[r2SCAN] hexagonal TbPdAl(11-20): surface energy σ = 1.37 J m⁻²